Calculated properties

Within PBEsol, CaSnS$_{2}$ (P4/nmm, no. 129) (started as P21/m) is found to have a polycrystalline shear modulus in the Voigt-Reuss-Hill approximation of 31.99 GPa, an E$_{VRH}$ of 81.49 GPa, a C11 of 108.9 GPa, a C12 of 55.37 GPa and a C13 of 19.53 GPa.

Within PET-MAD-S 1.6 (machine-learned potential), HfTiAsSb (P6$_{3}$mc, no. 186) is found to have a polycrystalline shear modulus in the Voigt-Reuss-Hill approximation of 53.46 GPa, an E$_{VRH}$ of 135.4 GPa, a C11 of 139.9 GPa, a C12 of 54.19 GPa, a C13 of 86.29 GPa and a C33 of 148.0 GPa.

Te2SbAsCl2 (Cm) (same cell size and shape as Te2BiAsCl2) was studied in r2SCAN+D3(BJ), where its polycrystalline shear modulus in the Voigt-Reuss-Hill approximation equals 12.52 GPa, its E$_{VRH}$ equals 30.26 GPa and its Poisson's ratio (Hill) equals 0.209.

HgZnSSe (R3m, no. 160) was studied in Stillinger-Weber (force field), where its polycrystalline shear modulus in the Voigt-Reuss-Hill approximation equals 25.46 GPa, its E$_{VRH}$ equals 67.94 GPa, its C11 equals 100.4 GPa, its C12 equals 51.11 GPa, its C13 equals 49.22 GPa and its C33 equals 116.7 GPa.

Within SevenNet-0 (machine-learned potential), Ba2Ca2Sb2Se (I4/mmm) is found to have a polycrystalline shear modulus in the Voigt-Reuss-Hill approximation of 11.27 GPa, an E$_{VRH}$ of 29.51 GPa, a C11 of 58.36 GPa, a C12 of 10.32 GPa, a C13 of 8.61 GPa and a C33 of 59.44 GPa.

Within PET-OMAD-S (machine-learned potential), SrAl$_{2}$ (P6/mmm, no. 191) (remark: doubtful: it relaxed to a cell whose proportions differ from the given one's by over 8%) is found to have a polycrystalline shear modulus in the Voigt-Reuss-Hill approximation of 24.45 GPa, an E$_{VRH}$ of 58.81 GPa, a C11 of 109.0 GPa, a C12 of 17.59 GPa, a C13 of 28.70 GPa and a C33 of 23.41 GPa.

Within PET-OMAD-S (machine-learned potential), CsRb$_{3}$Cu$_{2}$Sn$_{2}$ (Pm, no. 6) is found to have a polycrystalline shear modulus in the Voigt-Reuss-Hill approximation of 6.16 GPa, an E$_{VRH}$ of 15.95 GPa, a Poisson's ratio (Hill) of 0.295, a longitudinal wave speed c$_{L}$ in a polycrystal of 2.279 km/s, a v$_{t}$ (polycrystal) of 1.229 km/s and a Debye characteristic temperature from elastic data of 121.1 K.

Within PET-OMat-S (machine-learned potential), MgHf$_{3}$N (Pm-3m, no. 221) is found to have a polycrystalline shear modulus in the Voigt-Reuss-Hill approximation of 72.90 GPa, an E$_{VRH}$ of 186.1 GPa, a C11 of 236.7 GPa, a C12 of 90.01 GPa, a C44 of 72.62 GPa and a Poisson's ratio (Hill) of 0.277.

Within PET-OMAD-S (machine-learned potential), CuTa$_{4}$W$_{5}$ (P4/mmm, no. 123) is found to have a polycrystalline shear modulus in the Voigt-Reuss-Hill approximation of 65.25 GPa, an E$_{VRH}$ of 179.1 GPa, a C11 of 297.0 GPa, a C12 of 207.6 GPa, a C13 of 192.7 GPa and a C33 of 321.1 GPa.

VCu$_{6}$In (P4/mmm, no. 123) (on the lattice of VPd6In) was studied in MACE-MPA-0 (machine-learned potential), where its polycrystalline shear modulus in the Voigt-Reuss-Hill approximation equals 24.30 GPa, its E$_{VRH}$ equals 61.70 GPa, its C11 equals 71.65 GPa, its C12 equals 38.82 GPa, its C13 equals 33.22 GPa and its C33 equals 54.17 GPa.

Within PET-OMat-S (machine-learned potential), VRuCoSi3 (Pmm2) is found to have a polycrystalline shear modulus in the Voigt-Reuss-Hill approximation of 43.66 GPa, an E$_{VRH}$ of 120.6 GPa, a Poisson's ratio (Hill) of 0.381, a longitudinal wave speed c$_{L}$ in a polycrystal of 6.296 km/s, a v$_{t}$ (polycrystal) of 2.760 km/s and a Debye characteristic temperature from elastic data of 382.6 K.

Within PET-OMat-S (machine-learned potential), MnRu$_{3}$Ge$_{4}$ (R3, no. 146) is found to have a polycrystalline shear modulus in the Voigt-Reuss-Hill approximation of 66.80 GPa, an E$_{VRH}$ of 174.1 GPa, a C11 of 261.0 GPa, a C12 of 107.0 GPa, a C13 of 86.43 GPa and a C33 of 246.7 GPa.

Within PET-OMat-S (machine-learned potential), Ru$_{5}$Ir$_{2}$Si$_{2}$Ge$_{2}$ (P3m1, no. 156) is found to have a polycrystalline shear modulus in the Voigt-Reuss-Hill approximation of 39.34 GPa, an E$_{VRH}$ of 110.8 GPa, a C11 of 307.2 GPa, a C12 of 219.4 GPa, a C13 of 157.7 GPa and a C33 of 209.1 GPa.

Within SevenNet-l3i5 (machine-learned potential), PuIn$_{2}$ (P6/mmm, no. 191) (remark: not the ground state) is found to have a polycrystalline shear modulus in the Voigt-Reuss-Hill approximation of 27.77 GPa, an E$_{VRH}$ of 80.48 GPa, a C11 of 397.8 GPa, a C12 of 335.9 GPa, a C13 of 183.7 GPa and a C33 of 287.9 GPa.

Within PET-MAD-S 1.6 (machine-learned potential), Cu2ZnGeS4 (Aem2) is found to have a polycrystalline shear modulus in the Voigt-Reuss-Hill approximation of 32.31 GPa, an E$_{VRH}$ of 84.83 GPa, a max. Γ phonon freq. (computed cell) of 372.7 cm⁻¹, an E − E(I-42m ordering) of 4.403 meV atom⁻¹, a Poisson's ratio (Hill) of 0.313 and a longitudinal wave speed c$_{L}$ in a polycrystal of 5.193 km/s.

Within MACE-MPA-0 (machine-learned potential), Nb$_{3}$Ru$_{2}$Mo$_{3}$ (Immm, no. 71) is found to have a polycrystalline shear modulus in the Voigt-Reuss-Hill approximation of 85.69 GPa, an E$_{VRH}$ of 233.0 GPa, a Poisson's ratio (Hill) of 0.359, a longitudinal wave speed c$_{L}$ in a polycrystal of 6.282 km/s, a v$_{t}$ (polycrystal) of 2.944 km/s and a Debye characteristic temperature from elastic data of 390.4 K.

Within PET-OMat-S (machine-learned potential), Ru2Co8Ni (C2/m) is found to have a polycrystalline shear modulus in the Voigt-Reuss-Hill approximation of 95.29 GPa, an E$_{VRH}$ of 239.5 GPa, a Poisson's ratio (Hill) of 0.257, a longitudinal wave speed c$_{L}$ in a polycrystal of 5.490 km/s, a v$_{t}$ (polycrystal) of 3.140 km/s and a Debye characteristic temperature from elastic data of 461.0 K.

Within PET-OMat-S (machine-learned potential), Y$_{2}$TaMoCSi$_{2}$ (Cm, no. 8) is found to have a polycrystalline shear modulus in the Voigt-Reuss-Hill approximation of 70.27 GPa, an E$_{VRH}$ of 180.0 GPa, a Poisson's ratio (Hill) of 0.281, a longitudinal wave speed c$_{L}$ in a polycrystal of 5.797 km/s, a v$_{t}$ (polycrystal) of 3.200 km/s and a Debye characteristic temperature from elastic data of 404.5 K.

Within SevenNet-l3i5 (machine-learned potential), Ca$_{2}$Cu$_{3}$Ga (R-3m, no. 166) is found to have a polycrystalline shear modulus in the Voigt-Reuss-Hill approximation of 25.01 GPa, an E$_{VRH}$ of 66.18 GPa, a C11 of 98.02 GPa, a C12 of 43.23 GPa, a C13 of 44.64 GPa and a C33 of 99.82 GPa.

Ba$_{3}$SnO$_{5}$ (P-43m, no. 215) (on the lattice of Ba3GeO5) was studied in MACE-MPA-0 (machine-learned potential), where its polycrystalline shear modulus in the Voigt-Reuss-Hill approximation equals 19.82 GPa, its E$_{VRH}$ equals 55.32 GPa, its C11 equals 103.0 GPa, its C12 equals 81.08 GPa, its C44 equals 29.45 GPa and its Poisson's ratio (Hill) equals 0.396.

Cr$_{8}$Ta (I4/mmm, no. 139) was studied in MACE-MPA-0 (machine-learned potential), where its polycrystalline shear modulus in the Voigt-Reuss-Hill approximation equals 108.2 GPa, its E$_{VRH}$ equals 280.0 GPa, its C11 equals 428.1 GPa, its C12 equals 128.7 GPa, its C13 equals 121.4 GPa and its C33 equals 438.4 GPa.

Within PET-OMat-S (machine-learned potential), Ga$_{4}$AlAsP$_{4}$ (Imm2, no. 44) is found to have a polycrystalline shear modulus in the Voigt-Reuss-Hill approximation of 46.74 GPa, an E$_{VRH}$ of 115.7 GPa, a Poisson's ratio (Hill) of 0.238, a hardness (Vickers, empirical estimate) of 7.058 GPa, a longitudinal wave speed c$_{L}$ in a polycrystal of 5.893 km/s and a v$_{t}$ (polycrystal) of 3.456 km/s.

Within r²SCAN, LiAgAl$_{2}$Se$_{4}$ (I-4, no. 82) (on the lattice of LiAgGa2Se4) is found to have a polycrystalline shear modulus in the Voigt-Reuss-Hill approximation of 19.50 GPa, an E$_{VRH}$ of 51.34 GPa, a C11 of 64.89 GPa, a C12 of 34.45 GPa and a C13 of 39.91 GPa.

Within MACE-MPA-0 (machine-learned potential), Zn$_{5}$Cu (P4/mmm, no. 123) (remark: doubtful: the cell is unstable against strain in DFT) is found to have a polycrystalline shear modulus in the Voigt-Reuss-Hill approximation of 19.40 GPa, an E$_{VRH}$ of 53.48 GPa, a C11 of 101.7 GPa, a C12 of 55.93 GPa, a C13 of 60.38 GPa and a C33 of 103.0 GPa.

Within PET-MAD-S 1.6 (machine-learned potential), Hg$_{2}$Mg$_{3}$SSe$_{4}$ (R3m, no. 160) is found to have a polycrystalline shear modulus in the Voigt-Reuss-Hill approximation of 15.42 GPa, an E$_{VRH}$ of 41.79 GPa, a C11 of 73.58 GPa, a C12 of 37.62 GPa, a C13 of 33.53 GPa and a C33 of 77.33 GPa.

Within MACE-MPA-0 (machine-learned potential), BaYMn2O6 (P4/mmm) is found to have a polycrystalline shear modulus in the Voigt-Reuss-Hill approximation of 88.97 GPa, an E$_{VRH}$ of 224.6 GPa, a C11 of 269.9 GPa, a C12 of 119.9 GPa, a C13 of 95.48 GPa and a C33 of 257.1 GPa.

palladium monosilicide (Pm-3m, no. 221) was studied in PET-OMat-S (machine-learned potential), where its polycrystalline shear modulus in the Voigt-Reuss-Hill approximation equals 16.83 GPa, its E$_{VRH}$ equals 48.85 GPa, its relative energy vs. the Pnma polymorph equals 243.8 meV atom⁻¹, its Poisson's ratio (Hill) equals 0.451, its longitudinal wave speed c$_{L}$ in a polycrystal equals 4.908 km/s and its v$_{t}$ (polycrystal) equals 1.467 km/s.

FrKNaP (P-3m1) was studied in r²SCAN, where its polycrystalline shear modulus in the Voigt-Reuss-Hill approximation equals 6.09 GPa, its E$_{VRH}$ equals 14.59 GPa, its C11 equals 30.85 GPa, its C12 equals 8.45 GPa and its C13 equals 3.71 GPa.

When CO2 (Pa-3) is measured, the Young's modulus is 13.12 GPa (solid, 80 K). Within rev-vdW-DF2, CO2 (Pa-3) is found to have a polycrystalline shear modulus in the Voigt-Reuss-Hill approximation of 4.67 GPa, an E$_{VRH}$ of 12.09 GPa, a C11 of 14.26 GPa, a C12 of 7.55 GPa and a C44 of 5.83 GPa.

Within PBEsol, In2Ga2S5Se (C2) is found to have a polycrystalline shear modulus in the Voigt-Reuss-Hill approximation of 24.09 GPa, an E$_{VRH}$ of 65.75 GPa, a Poisson's ratio (Hill) of 0.364, a longitudinal wave speed c$_{L}$ in a polycrystal of 4.788 km/s, a v$_{t}$ (polycrystal) of 2.211 km/s and a Debye characteristic temperature from elastic data of 270.9 K.

Within MACE-MPA-0 (machine-learned potential), Cd4CuO5 (I4/m) is found to have a polycrystalline shear modulus in the Voigt-Reuss-Hill approximation of 38.65 GPa, an E$_{VRH}$ of 105.3 GPa, a Poisson's ratio (Hill) of 0.363, a longitudinal wave speed c$_{L}$ in a polycrystal of 4.842 km/s, a v$_{t}$ (polycrystal) of 2.247 km/s and a Debye characteristic temperature from elastic data of 321.5 K.

Within PET-OMat-S (machine-learned potential), GeSi$_{8}$C (R3m, no. 160) is found to have a polycrystalline shear modulus in the Voigt-Reuss-Hill approximation of 56.89 GPa, an E$_{VRH}$ of 140.9 GPa, a C11 of 158.4 GPa, a C12 of 52.81 GPa, a C13 of 45.87 GPa and a C33 of 207.6 GPa.